Simulation summary

Li$_{7}$TaO$_{6}$ (R3) / DFT (PBEsol) / computed E$_{g}$ (direct): 4.667 eV
PbGe$_{4}$SiN$_{8}$ (I-4), -0.8% strain applied along the [001] axis / hybrid DFT (HSE06) / computed E$_{g}$ (direct): 2.861 eV / energy difference ΔE with respect to the unstrained lattice: 0.390 meV atom⁻¹ / applied uniaxial stress (σ > 0 for tension): -1.284 GPa
TeP$_{2}$O$_{6}$F$_{2}$ (P-3) / HSE12s / computed E$_{g}$ (direct): 5.235 eV
KScIn$_{2}$Br$_{6}$ (R3), P = 6 GPa / evGW@r2SCAN / computed E$_{g}$ (direct): 4.574 eV
C12H6N2O2S2 (P21/c), at 2 GPa / r2SCAN+D3(BJ) / computed E$_{g}$ (direct): 1.031 eV
Cs$_{3}$RhF$_{6}$ (R-3) / DD-RSH-CAM / computed E$_{g}$ (direct): 9.067 eV
C$_{10}$H$_{10}$O$_{4}$Te$_{2}$ (P-1), P = 0.5 GPa / SG4 / computed E$_{g}$ (direct): 2.613 eV
BaGe$_{2}$As$_{2}$ (P4$_{2}$mc), +4.5% [001]/[100] shear strain / hybrid DFT (HSE06) / computed E$_{g}$ (direct): 0.968 eV / energy difference ΔE with respect to the unstrained lattice: 5.439 meV atom⁻¹ / shearing stress: 1.444 GPa